V₂HfN₃ (P6̄m2, hexagonal) by BEEF-vdW → computed band-gap energy 0.00 eV
InCu₄Ag (F4̄3m, cubic) by HSE06 → computed band-gap energy 0.00 eV
Zn4Al3GaP4O4 (P1) by HSE06 → computed band-gap energy 2.20 eV
AgAu5In2 (I4/mmm) by PBEsol → computed band-gap energy 0.00 eV